a free-standing (010) film of 6 cation layers cut from polar orthorhombic (Pca21) HfO2 (polar axis c, at +1.5% biaxial strain, bare) was studied in r²SCAN on r²SCAN+rVV10 geometries (remark: not checked against measurements), where its bulk energy difference ΔE (equally strained parent crystal minus unstrained monoclinic P21/c) equals 74.3 meV per cation.
Within r²SCAN+rVV10, a C atom (bonded to H and 2 C) of intact adsorbed thiophene on clean α-Al2O3(0001) (adsorbate coverage of 0.73 per nm²) is found to have a length of the C–H bond of 1.08 Å, a shortest C–C bond length of 1.36 Å, a maximum C–C bond length of 1.43 Å and a perpendicular height above the outermost heavy atom of the adsorbate-free substrate of 2.8 Å.
Within r²SCAN+rVV10, antipolar orthorhombic Pbca Hf0.5Zr0.5O2 with cation fractions of 6.25% scandium and 6.25% tantalum (fully relaxed, single Hf14Zr14Sc2Ta2O64 SQS) is found to have a V/N_cation of 33.01 Å³.
An Y atom occupying a Ga lattice site in hexagonal gallium mononitride (uncharged defects at 1E20/cm3, 300 K, relaxation-time approx.) was studied in r²SCAN + T-matrix and Boltzmann transport (remark: this method missed its lab check), where its phonon frequency at 50% thermal conductivity accumulation equals 2.6 THz and its phonon MFP at 50% thermal conductivity accumulation equals 220 nm.
One CO2 molecule in organosilicate glass (SiCOH) with 25% of its bridges as Si-CH2-Si (Si32C16O48H32 model) (energetically preferred site in one glass model, centered 3.02 Å from the nearest atom of the unperturbed network, closest approach O–H at 2.64 Å) was studied in r²SCAN+rVV10 (remark: not checked against measurements; the glass is a bond-switching model), where its incorporation energy E_inc (free-gas reference, negative means bound) equals -0.41 eV and its zero-point correction to the dissolution energy equals 0.02 eV.
Within r²SCAN+rVV10, single Ir atom on freestanding 1T-PtSe2 monolayer with two Se vacancies at nearest sites on opposite faces (at the highest point of the minimum-energy path through the sheet) is found to have a d_⊥ from the sheet mid-plane of 0.89 Å, a Bader effective charge of Ir, positive for electron loss of 0.03 e, a m_Hirshfeld(Ir) of 0.49 Bohr magnetons, a total spin magnetic moment of 1 Bohr magnetons, a nearest-neighbour Ir–Pt distance of 2.39 Å and a nearest-neighbour Ir–Se distance of 2.60 Å.
An O atom (bonded to 1 In, 1 Ga and 2 Zn; 3.39 Å from the defect) at an O vacancy holding one H (charge +1; as H on metal; the missing O was bonded to 2 In and 2 Zn; nearest metals Zn at 1.8 Å, Zn at 1.9 Å, In at 2.2 Å, In at 2.6 Å and Ga at 3.4 Å) in amorphous In-Ga-Zn oxide (In:Ga:Zn = 2:1:2) was studied in HSE06 on r²SCAN geometries (remark: such values missed their lab check; a learned potential made the glass), where its ¹⁷O quadrupole coupling constant (C_Q) equals 1.50 MHz.
An O atom (bonded to C, and to Cu of the surface) of intact adsorbed CF3COOH on pristine copper (111) substrate (adsorbate coverage of 1.14 per nm²) was studied in r²SCAN ΔSCF on r²SCAN+rVV10 geometries (remark: not checked against measurements), where its O 1s XPS chemical shift referenced to O bonded to C in the free CF3COOH molecule after addition of the adsorbate-free surface's work function equals -2.30 eV, its O 1s XPS shift due to initial-state effects, relative to C-bound O in CF3COOH vapor, after adding the work function of the surface without adsorbate equals 1.02 eV and its final-state effect on the O 1s core-electron binding energy shift from O bonded to C in gaseous CF3COOH, with energy scales aligned by adding the adsorbate-free surface's work function equals -3.32 eV.
An O atom (neighbours Ga at 1.82 Å (which has 3 O), Ga at 1.89 Å (4 O), In at 2.11 Å (6 O); 2.33 Å from the defect) at an O vacancy (charge +1; the missing O was bonded to 1 In, 1 Ga and 2 Zn; nearest metals Ga at 1.8 Å, Zn at 2.1 Å, In at 2.3 Å, Zn at 2.7 Å and Ga at 3.5 Å) in amorphous phase of InGaZnO4 (270 K/ps quench) was studied in r2SCAN meta-GGA (remark: not checked against measurements; a learned potential made the glass; it may ionize in a larger cell; this form is never the stable one in HSE06), where its ¹⁷O isotropic hyperfine coupling constant equals -64.2 MHz, its ¹⁷O hyperfine coupling A_xx (smallest-magnitude principal value) equals -57.1 MHz, its principal ¹⁷O hyperfine coupling constant of intermediate magnitude equals -57.6 MHz and its largest-magnitude principal component of the oxygen-17 hyperfine interaction equals -78.0 MHz.
Within r2SCAN meta-GGA, a Ga atom (neighbours O at 1.84, 1.86, 1.86 and 1.87 Å; nearest metal In at 2.94 Å) in amorphous In-Ga-Zn oxide (In:Ga:Zn = 2:1:1) (defect-free, quenched sample 7) (remark: not checked against measurements; a learned potential made the glass) is found to have an initial-state gallium 1s core-electron binding energy minus its mean value in the film without defects of -0.13 eV.
Within DFT (PBEsol), La-doped zinc-blende AlN (25% of cations replaced) (fully relaxed, single Al36La12N48 SQS) (remark: the same calculation in HSE06 missed its lab check) is found to have a computed energy band gap (counting any defect levels) of 1.77 eV.
Within ωB97M-V/SMD//B3LYP-D4, the reaction of the OH⁻ anion with Ga(OH)F(H2O)–OGa(OH)2(H2O) (model compound for Ga2O3) that cleaves the Ga–O linkage in water (hydrolysis in 1 M etchant with 3 extra explicit solvent waters) (remark: this method missed its lab check; includes the metal's uptake of water; the metal may hold too few waters; forms with a further bridge, which can be much lower, were left out) is found to have a Gibbs free energy of association of the separated reactants into the reactant complex at 25 °C of -59.4 kJ mol⁻¹, an activation free energy ΔG‡ for breaking the Ga-O bond at 25 °C (referenced to infinitely separated reactants) of -36.6 kJ mol⁻¹ and a free energy of the product complex with respect to the isolated reactants at 25 °C of -45.0 kJ mol⁻¹.
an Ga atom inserted into amorphous SiBCN containing 8% H (charge q = +1, E_F − E_VBM = E_g/2, mean of the per-cell minimum-energy sites) was studied in r²SCAN+rVV10 on r²SCAN geometries (remark: not checked against measurements; the glass is a bond-switching model; the guest binds to a flaw of the glass in some cells; the glass settled further in some cells), where its E_sol (ref. bulk Ga) equals 0.06 eV and its dissolution energy with respect to a free Ga atom equals -2.98 eV.
the dissociation step *CH3C → *CH3 + *C on the (111) facet of Rh was studied in r²SCAN+rVV10//rev-vdW-DF2 (remark: not checked against measurements; the slab's lower magnetic state isn't used), where its energy change of the surface reaction, each species adsorbed on its own equals 0.70 eV.
A Hg atom occupying a Si lattice site in quartz (silicon(IV) oxide) [P3221] (total magnetic moment 1 μB for q = -1 and 0 μB for q = -2, metastable configuration at q = -2) was studied in HSE06 hybrid DFT (remark: such energies were too low in their lab check), where its vertical PL energy, conduction band electron captured by the defect at q = -1 equals 2.99 eV, its vertical optical transition energy for electron ionization at q = -2 equals 4.77 eV, its vertical photoluminescence energy for hole capture at charge -2 equals 3.05 eV and its vertical excitation energy from the VBM to the defect level, initial charge state -1 equals 4.83 eV.
Within RPBE, F segregated to the coincidence interface between Mo(001) and TiN(001) (one solute atom per 0.79 nm², with TiN strained -0.7% and -0.7% to fit a 8:9 surface-cell match at 45° rotation) (remark: not checked against measurements; an idealized interface, with no sites tried inside the TiN) is found to have a solute segregation energy to the lowest-energy site from a substitutional site in bulk Mo (negative if bound) of -3.63 eV.